DFT results

formula	space group	system	theory	remark	result
TiS	P-6m2	-	HSE12s	-	density of states within about 0.4 eV of the Fermi level 0.133 states/eV per atom
HfZrTi2N4	P4/mmm	Ge at the Ti position (Ge_Ti), sublattice concentration 1/8	optB88-vdW	-	density of states within about 0.4 eV of the Fermi level 0.415 states/eV per atom
Nb2Pd9Sb	P4/mmm	Mn at the Nb position (Mn_Nb), sublattice concentration 1/4	mBEEF	-	density of states within about 0.4 eV of the Fermi level 0.450 states/eV per atom; spin polarisation near the Fermi level 0.35 %; net spin moment of the cell 4.875 μB; largest spin moment on one atom 4.320 μB
RuWO5	Pmma	neutral vacant O site (Va_O) (next to 2 O, 1 Ru and 2 W), simulation box of 28 atoms	HSEsol	-	density of states within about 0.4 eV of the Fermi level 0.134 states/eV per atom
CaCuIn	P31m	-	HSE06	-	density of states within about 0.4 eV of the Fermi level 0.469 states/eV per atom
In3Sn	P4/mmm	neutral B in an interstitial position (B_i), simulation box of 32 atoms	PBEsol	-	density of states within about 0.4 eV of the Fermi level 0.464 states/eV per atom
ZrTiTa2Si8	C2	Nb at the Ta position (Nb_Ta), sublattice concentration 1/6	HSEsol	-	density of states within about 0.4 eV of the Fermi level 0.333 states/eV per atom
Cu8Sb	I4/mmm	neutral B in an interstitial position (B_i), simulation box of 27 atoms	r2SCAN+SOC	-	density of states within about 0.4 eV of the Fermi level 0.297 states/eV per atom
D88 pentatitanium trisilicide	-	In at the Ti position (In_Ti) (15-fold site), sublattice concentration 1/20	TM	-	density of states within about 0.4 eV of the Fermi level 0.711 states/eV per atom
SrCo2P4	I4/mmm	-	SG4	-	density of states within about 0.4 eV of the Fermi level 0.537 states/eV per atom
Au5Ag4In2	Pbam	neutral vacant Au site (Va_Au) (next to 8 Ag and 4 Au), simulation box of 44 atoms	r2SCAN+D3(BJ)	-	density of states within about 0.4 eV of the Fermi level 0.275 states/eV per atom
MoVSe2Te2	P3m1	Ga at the Mo position (Ga_Mo), sublattice concentration 1/4	r2SCAN+rVV10	doubtful	density of states within about 0.4 eV of the Fermi level 0.355 states/eV per atom; spin polarisation near the Fermi level 20.72 %; net spin moment of the cell 4.967 μB; largest spin moment on one atom 1.218 μB